| Formula | System | Theory | Remark | Reaction energy of the ligand's uptake [eV] |
|---|---|---|---|---|
| fluorinated (-111) surface of monoclinic HfO2 with 18.3 F atoms per nm² | reaction Hf* + F* + Sn(acac)2(g) → Hf(acac)* + SnF(acac)(g) at a top Hf atom (originally bonded to 6 F; already out on the surface, 6.3 Å from its lattice site), rebuilt surface structure, A_cell = 1.31 nm² | ωB97M-V//r²SCAN+rVV10 | not checked against measurements; the surface has many rebuilt forms, and lower ones may exist; the surface is metastable, as it has a lower form | -1.23 |
| CdF2(111) | reaction Cd(NMe2)* + F* + HNMe2(g) → Cd(NMe2)2* + HF(g) at a top Cd atom (originally bonded to 7 F), 1.50 nm² surface cell | RPBE//r²SCAN+rVV10 | not checked against measurements; a state may be metastable | 1.61 |